Computed values

As3GaNa6 (P-1, triclinic) by r2SCAN shifted to the HSE06 gap -> refractive index at 589 nm normal to the ab plane 2.89, refractive index at 589 nm nearly normal to the ac plane 3.34, 589 nm refractive index along an indicatrix axis inclined at 4° to a 3.37
N4NpTm2 (Pbam, orthorhombic) by r2SCAN shifted to the HSE06 gap -> refractive index n_a at 589 nm 2.84, refractive index n along [010] at λ = 589 nm 2.90, RI at 589 nm (along c) 2.85
GeO6RuSr (P-31c, trigonal) by r2SCAN shifted to the HSE06 gap -> n(E ⊥ c) at 589 nm 2.52, RI at 589 nm (along c) 2.26
Ba2CoO4 (P2_1/c, monoclinic) by r2SCAN+U shifted to the HSE06 gap -> refractive index at 589 nm at 9° to the c axis 2.08, 589 nm index of refraction with vibration direction approximately normal to (100) 2.14, refractive index n along [010] at λ = 589 nm 2.16
O12P3RbTh2 (C2/c, monoclinic) by r2SCAN shifted to the HSE06 gap -> refractive index at 589 nm at 32° to the c axis 1.71, refractive index n along [010] at λ = 589 nm 1.74, 589 nm refractive index along an indicatrix axis inclined at 44° to a 1.75
ethylene glycol (C2H6O2) by r2SCAN+rVV10 shifted to the HSE06 gap -> refractive index n_a at 589 nm 1.55, refractive index n along [010] at λ = 589 nm 1.55, RI at 589 nm (along c) 1.53
Cr2O6ScY (R3, rhombohedral) by r2SCAN+U shifted to the HSE06 gap -> n(E ⊥ c) at 589 nm 2.16, RI at 589 nm (along c) 2.11
Cl6Li2NaTl (R3, rhombohedral) by r2SCAN shifted to the HSE06 gap -> n(E ⊥ c) at 589 nm 1.89, RI at 589 nm (along c) 1.88